bare Ge(100) slab with p(2×2) dimer buckling, surface Ge atom (bonded to 3 Ge, and to N of the adsorbate; 0.6 Å below the adsorbate-free surface's top heavy atom) beside the adsorbed product of the step Ta(NMe2)5 → Ta(NMe2)4* + NMe2*, coverage 0.78 × 10¹⁴ cm⁻²
functional: r2SCAN on r2SCAN+rVV10 geometries
remark: the product may have lower forms
Q_Bader of Ge (ground state): 0.17 e
atoms-in-molecules (AIM) charge on Ge with the core vacancy present and its charge counted: -0.03 e